First-principles data

PBE+D3(BJ) run on In2SeS in Pm, -3% uniaxial strain along [100], other dimensions held finished: mean nearest-neighbor separation = 2.552 Å, smallest first-neighbour distance of selenium = 2.630 Å, distance from selenium to the furthest atom in its first coordination sphere = 2.637 Å
DFT-PBEsol run on HfZrTiSe6, freestanding sheet, +1.5% biaxial strain in its plane finished: mean nearest-neighbor separation = 2.596 Å, thickness between the outermost atoms = 3.077 Å, smallest first-neighbour distance of selenium = 2.577 Å, distance from selenium to the furthest atom in its first coordination sphere = 2.674 Å
DFT-PBEsol run on VMnAl2B2 in Amm2, +2% biaxial strain in the (001) plane, other dimensions held finished: mean nearest-neighbor separation = 2.055 Å, smallest first-neighbour distance of boron = 1.743 Å, distance from boron to the furthest atom in its first coordination sphere = 1.743 Å
DFT-PBE run on LaAg in Pm-3m, on the lattice of LaHg finished: mean nearest-neighbor separation = 3.393 Å, average distance from the Ag site to its 8 nearest neighbors = 3.393 Å
DFT (r2SCAN) run on BaSi6N8 in Imm2, +5.4% shear strain between [001] and [010] finished: mean nearest-neighbor separation = 1.784 Å, smallest first-neighbour distance of silicon = 1.667 Å, distance from silicon to the furthest atom in its first coordination sphere = 1.767 Å
DFT-PBEsol run on Hf5Al2C3 in R-3m, on the lattice of Ti5Al2C3 finished: mean nearest-neighbor separation = 2.268 Å, average first-shell bond length around the Hf site = 2.162 Å
DFT-PBE run on Al3P2As in P3m1, +2.4% biaxial strain in the (0001) plane, other dimensions held finished: mean nearest-neighbor separation = 2.425 Å, smallest first-neighbour distance of arsenic = 2.485 Å, distance from arsenic to the furthest atom in its first coordination sphere = 2.497 Å
DFT-PBE run on NbWTe4, sheet, -1.5% biaxial strain in its plane finished: mean nearest-neighbor separation = 2.750 Å, thickness between the outermost atoms = 3.882 Å, smallest first-neighbour distance of tellurium = 2.731 Å, distance from tellurium to the furthest atom in its first coordination sphere = 2.813 Å